Calculated properties

According to B2GP-PLYP-D3(BJ)//ωB97X-D3(BJ), the gas-phase ion-pair formation e⁻ + ZrEt4 → ZrEt3⁺ (rearranged) + C2H5⁻ + e⁻ (remark: not checked against measurements) has a thermodynamic energy threshold E_thr at 0 K of 8.21 eV.
According to optB88-vdW//rev-vdW-DF2, the dissociation of adsorbed CHNH into adsorbed CNH and H on Ru(0001) (remark: not checked against measurements) has a ΔE_rxn (species adsorbed separately) of 0.09 eV.
At the HSE06 on r2SCAN geometries level, an O atom (neighbours Zn at 1.96 Å (which has 3 O), Zn at 2.02 Å (4 O), In at 2.19 Å (6 O), Ga at 2.23 Å (6 O), In at 2.37 Å (4 O); 3.15 Å from the defect) at an O vacancy holding one H (charge 0; as H on metal; the missing O was bonded to 2 Ga and 1 Zn; nearest metals In at 1.9 Å, Zn at 2.2 Å, Ga at 2.7 Å, In at 3.0 Å and Ga at 3.1 Å) in amorphous indium gallium zinc oxide with an atomic ratio of In:Ga:Zn = 1:1:2 (remark: a learned potential made the glass; it may ionize in a larger cell; this form is never the stable one in HSE06) shows a s-orbital spin population in the atom's PAW sphere of 0.012 electrons and an atomic p spin population (PAW sphere) of 0.091 electrons.
At the HSE06 on r2SCAN geometries level, an In atom (bonded to 5 O and 1 H; to 6 O without the defect; 1.92 Å from the defect) at an O vacancy holding one H (charge +1; as H on metal; the missing O was bonded to 1 In, 1 Ga and 2 Zn; nearest metals Zn at 1.6 Å, In at 2.2 Å, Zn at 2.6 Å, Ga at 3.1 Å and In at 3.4 Å) in a-InGaZnO4 model prepared by cooling at 270 K/ps (remark: such values missed their lab check, which had only other elements; a learned potential made the glass; includes a lasting rearrangement of the glass) shows an indium-115 quadrupolar coupling C_Q of -96 MHz.
At the HSE06 hybrid DFT level, F(Si) in silicon shows a nearest-neighbour F–Si distance, charge state +1 of 1.65 Å, a fluorine displacement from the lattice site in the +1 charge state of 0.85 Å, a nearest-neighbour F–Si distance, charge state 0 of 1.64 Å, a fluorine displacement from the lattice site in the 0 charge state of 0.90 Å, a nearest-neighbour F–Si distance, charge state -1 of 1.65 Å and a fluorine displacement from the lattice site in the -1 charge state of 1.22 Å.
According to DLPNO-CCSD(T)/CBS//B3LYP-D4 plus ωB97M-V/SMD solvation with no outer waters, the aqueous equilibrium [AsO2(OH)2]⁻ + H3PO4 ⇌ [As(HPO4)(OH)4]⁻ (ligand, in any protonation state: phosphate) (remark: not checked against measurements, and ωB97M-V/SMD's mean absolute error on binding constants is 8.1 log units) has a logarithmic equilibrium constant log K at 25 °C of -1.9.
At the HSE06+D3(BJ)//r2SCAN+rVV10 level, a 2-atom Bi cluster on monolayer MoS2 (lowest form found, unreacted with the surface) (remark: the same calculation in r2SCAN+rVV10 missed its lab check) shows a binding energy per atom relative to isolated adatoms (positive = bound) of 1.04 eV, an energy required to detach a single atom from the cluster onto the bare surface as an isolated adatom of 2.08 eV and a mean adsorption energy per atom relative to free atoms (positive = exothermic) of 1.59 eV.
According to ωB97M-V/SMD//B3LYP-D4, HF2⁻-mediated Si–Ge bond breaking with NH4⁺ participation in the SiGe model compound SiH2(GeH3)-GeH3 in water (microsolvated by 3 additional H2O, c(preassociated etchant) = 1 mol/L, associative path) (remark: this method missed its lab check; no saddle was found, so a constrained structure stands in for it) has a ΔG‡ of TS3 for Si–F formation with H transfer at 25 °C, measured from the separated reactants of 85.8 kJ mol⁻¹.